Sr₃Al₂Si₃O₁₂ [Ia3̄d, #230] | r2SCAN | pressure coefficient of the mean refractive index: 0.41 10⁻³ per GPa | largest stress-optical coefficient: 1.86 per TPa | maximum acousto-optic figure of merit M2 for longitudinal waves: 0.07 10⁻¹⁵ s³/kg | highest value of the Brillouin figure n⁷p²/(ρv): 7.7 10⁻⁹ m² s/kg
KNaAl₂Te₄ [P4/mcc, #124] | r2SCAN+rVV10 | pressure coefficient of the mean refractive index: 47.03 10⁻³ per GPa | largest stress-optical coefficient: 30.3 per TPa | maximum acousto-optic figure of merit M2 for longitudinal waves: 72.16 10⁻¹⁵ s³/kg | highest value of the Brillouin figure n⁷p²/(ρv): 1633 10⁻⁹ m² s/kg
BaPbW₂O₈ [I4̄, #82] | r2SCAN+rVV10 | pressure coefficient of the mean refractive index: 10.92 10⁻³ per GPa | largest stress-optical coefficient: 9.96 per TPa | maximum acousto-optic figure of merit M2 for longitudinal waves: 9.98 10⁻¹⁵ s³/kg | highest value of the Brillouin figure n⁷p²/(ρv): 233 10⁻⁹ m² s/kg
Tl₂LaSbS₄ [C2, #5] | r2SCAN+rVV10 | pressure coefficient of the mean refractive index: 76.57 10⁻³ per GPa | largest stress-optical coefficient: 66.46 per TPa | maximum acousto-optic figure of merit M2 for longitudinal waves: 409.90 10⁻¹⁵ s³/kg | highest value of the Brillouin figure n⁷p²/(ρv): 12622.6 10⁻⁹ m² s/kg
zircon-type YVO₄ | r2SCAN+rVV10 | pressure coefficient of the mean refractive index: 2.72 10⁻³ per GPa | largest stress-optical coefficient: 15.67 per TPa | maximum acousto-optic figure of merit M2 for longitudinal waves: 2.29 10⁻¹⁵ s³/kg | highest value of the Brillouin figure n⁷p²/(ρv): 180 10⁻⁹ m² s/kg
M-YNbO₄ | r2SCAN+rVV10 | pressure coefficient of the mean refractive index: 3.19 10⁻³ per GPa | largest stress-optical coefficient: 9.97 per TPa | maximum acousto-optic figure of merit M2 for longitudinal waves: 2.36 10⁻¹⁵ s³/kg | highest value of the Brillouin figure n⁷p²/(ρv): 209 10⁻⁹ m² s/kg
B-Nb₂O₅ | r2SCAN+rVV10 | pressure coefficient of the mean refractive index: 5.60 10⁻³ per GPa | largest stress-optical coefficient: 14.04 per TPa | maximum acousto-optic figure of merit M2 for longitudinal waves: 9.27 10⁻¹⁵ s³/kg | highest value of the Brillouin figure n⁷p²/(ρv): 731 10⁻⁹ m² s/kg
Tl2GeS4 [P-1] | r2SCAN+rVV10 | pressure coefficient of the mean refractive index: 85.68 10⁻³ per GPa | largest stress-optical coefficient: 109.6 per TPa | maximum acousto-optic figure of merit M2 for longitudinal waves: 446.68 10⁻¹⁵ s³/kg | highest value of the Brillouin figure n⁷p²/(ρv): 5200.7 10⁻⁹ m² s/kg
KScS₂ [R3̄m, #166] | r2SCAN+rVV10 | pressure coefficient of the mean refractive index: 9.89 10⁻³ per GPa | largest stress-optical coefficient: 6.74 per TPa | maximum acousto-optic figure of merit M2 for longitudinal waves: 3.57 10⁻¹⁵ s³/kg | highest value of the Brillouin figure n⁷p²/(ρv): 322 10⁻⁹ m² s/kg
V₂O₅ [Cc, #9] | r2SCAN+D4 | pressure coefficient of the mean refractive index: 41.85 10⁻³ per GPa | largest stress-optical coefficient: 22.4 per TPa | maximum acousto-optic figure of merit M2 for longitudinal waves: 63.05 10⁻¹⁵ s³/kg | highest value of the Brillouin figure n⁷p²/(ρv): 1676.6 10⁻⁹ m² s/kg
LiMgP7 [P213] | r2SCAN+rVV10 | pressure coefficient of the mean refractive index: 60.90 10⁻³ per GPa | largest stress-optical coefficient: 38.78 per TPa | maximum acousto-optic figure of merit M2 for longitudinal waves: 118.12 10⁻¹⁵ s³/kg | highest value of the Brillouin figure n⁷p²/(ρv): 4401 10⁻⁹ m² s/kg
Mg3MoO6 [R-3] | r2SCAN | pressure coefficient of the mean refractive index: 0.96 10⁻³ per GPa | largest stress-optical coefficient: 4.22 per TPa | maximum acousto-optic figure of merit M2 for longitudinal waves: 0.45 10⁻¹⁵ s³/kg | highest value of the Brillouin figure n⁷p²/(ρv): 51.8 10⁻⁹ m² s/kg
Tl₂MoS₄ [Pnma, #62] | r2SCAN+rVV10 | pressure coefficient of the mean refractive index: 112.69 10⁻³ per GPa | largest stress-optical coefficient: 92 per TPa | maximum acousto-optic figure of merit M2 for longitudinal waves: 712.37 10⁻¹⁵ s³/kg | highest value of the Brillouin figure n⁷p²/(ρv): 5012.7 10⁻⁹ m² s/kg
delafossite YCuO₂ [R3̄m, #166] | r2SCAN+rVV10 | pressure coefficient of the mean refractive index: 3.68 10⁻³ per GPa | largest stress-optical coefficient: 18.79 per TPa | maximum acousto-optic figure of merit M2 for longitudinal waves: 3.33 10⁻¹⁵ s³/kg | highest value of the Brillouin figure n⁷p²/(ρv): 269 10⁻⁹ m² s/kg
Na3SbTe3 [P213] | r2SCAN+rVV10 | pressure coefficient of the mean refractive index: 135.73 10⁻³ per GPa | largest stress-optical coefficient: 71.69 per TPa | maximum acousto-optic figure of merit M2 for longitudinal waves: 547.83 10⁻¹⁵ s³/kg | highest value of the Brillouin figure n⁷p²/(ρv): 5352 10⁻⁹ m² s/kg
MgP₄ [P4₁2₁2, #92] | r2SCAN+rVV10 | pressure coefficient of the mean refractive index: 18.24 10⁻³ per GPa | largest stress-optical coefficient: 8.91 per TPa | maximum acousto-optic figure of merit M2 for longitudinal waves: 12.33 10⁻¹⁵ s³/kg | highest value of the Brillouin figure n⁷p²/(ρv): 1614 10⁻⁹ m² s/kg
LiSr₄B₃P₆ [Im3̄m, #229] | r2SCAN | pressure coefficient of the mean refractive index: 31.57 10⁻³ per GPa | largest stress-optical coefficient: 6.16 per TPa | maximum acousto-optic figure of merit M2 for longitudinal waves: 23.22 10⁻¹⁵ s³/kg | highest value of the Brillouin figure n⁷p²/(ρv): 1296.5 10⁻⁹ m² s/kg
HgV2O6 [C2/m] | r2SCAN+D4 | pressure coefficient of the mean refractive index: 46.44 10⁻³ per GPa | largest stress-optical coefficient: 41.4 per TPa | maximum acousto-optic figure of merit M2 for longitudinal waves: 231.16 10⁻¹⁵ s³/kg | highest value of the Brillouin figure n⁷p²/(ρv): 2720.8 10⁻⁹ m² s/kg
KLaSe₂ [R3̄m, #166] | r2SCAN+rVV10 | pressure coefficient of the mean refractive index: 16.95 10⁻³ per GPa | largest stress-optical coefficient: 13.85 per TPa | maximum acousto-optic figure of merit M2 for longitudinal waves: 12.80 10⁻¹⁵ s³/kg | highest value of the Brillouin figure n⁷p²/(ρv): 359 10⁻⁹ m² s/kg
NaGeNbO5 [Cc] | r2SCAN+rVV10 | pressure coefficient of the mean refractive index: 6.65 10⁻³ per GPa | largest stress-optical coefficient: 13.54 per TPa | maximum acousto-optic figure of merit M2 for longitudinal waves: 26.38 10⁻¹⁵ s³/kg | highest value of the Brillouin figure n⁷p²/(ρv): 697 10⁻⁹ m² s/kg
Cs₄TeI₂ [Cmmm, #65] | r2SCAN+rVV10 | pressure coefficient of the mean refractive index: 135.35 10⁻³ per GPa | largest stress-optical coefficient: 44.99 per TPa | highest value of the Brillouin figure n⁷p²/(ρv): 746 10⁻⁹ m² s/kg